transition-state theory on rev-vdW-DF2//r2SCAN+rVV10 predicts that the reaction AlMe3 → C3H8Al* + H* (by C-H scission; AlMe3 = trimethylaluminium) on Cu2O(100) with 5.6 bridging OH per nm² (a model of copper's native oxide) (1.43 nm² cell, gas at 10 Pa) (remark: this method missed its lab check on sticking probabilities; a by-product's leaving isn't counted; a lower path may exist; the product can fall back, so it assumes a further step that takes 1 s; with estimated vibrations) has a log10(r_net / s⁻¹) per site at 150 °C, competing reactions neglected of -5.6, a log10(r_net / s⁻¹) per site at 250 °C, competing reactions neglected of -7.2, a log10(r_net / s⁻¹) per site at 350 °C, competing reactions neglected of -8.3 and a log10(r_net / s⁻¹) per site at 450 °C, competing reactions neglected of -9.1. DFT-r2SCAN predicts that a selenium-for-nitrogen substitution (SeN) in beta-N4Si3 (at the N site with 3 Si neighbors (average distance 1.73 Å), spin moment 0 μB in the +1 charge state and 1 μB in the 0 charge state, with the +1 charge state in a metastable structure) (remark: one charge is never the lowest (negative U); from an extrapolated curve; such values missed their lab check) has an E_rel (q = 0, from the q = +1 geometry) of 2.15 eV. ωB97M-V//ωB97X-D3(BJ) gives the process GaH(g) + e⁻ → Ga(g) + H⁺(g) + 2e⁻ (remark: not checked against measurements) a thermodynamic energy threshold E_thr at 0 K of 16.25 eV. r2SCAN-D4//ωB97X-D3(BJ) gives the gas-phase dissociative ionization e⁻ + IrOCl3 → IrCl3⁺ + O + 2 e⁻ (remark: not checked against measurements; a ground state's spin is unsure) a thermodynamic energy threshold E_thr at 0 K of 13.36 eV. DFT-r2SCAN gives the Σ3 (110) twist grain boundary in fluorite NiSi2 a min. Ni-Ni interatomic distance, d_min of 2.56 Å, a shortest nickel-silicon distance of 2.25 Å and a min. Si-Si interatomic distance, d_min of 2.35 Å. harmonic transition-state theory on optB88-vdW//rev-vdW-DF2 gives the dissociation of adsorbed NH3 into adsorbed NH2 and H on CO-precovered Mo(110) (12.5 CO per nm²) (supercell area of 1.12 nm²) (remark: the same calculation in rev-vdW-DF2 missed its lab check on clean surfaces' barriers; the products may have a lower form, or attract) a common logarithm of the rate constant of the back reaction in s⁻¹ per site, at 300 °C and unit coverages of 5.7. ωB97M-V without VV10//ωB97X-D3(BJ) gives gaseous SrI (name: strontium monoiodide) a permanent electric dipole moment of 4.78 D. RPBE gives regular network Zn-O bond near the interface of a-InGaZn4O7 with an a-HfO2 overlayer (0.2 Å into the amorphous HfO2 from interface 1, total charge 0, reaction: among the atoms of Zn-O + H2O, a step that breaks O-Hf and O-H and forms Ga-O, Zn-O, Zn-O, O-Hf and O-H) (remark: one path at one site in one model; a more direct path may be much lower; the products have a lower arrangement; not checked against measurements) a reverse barrier of 0.12 eV.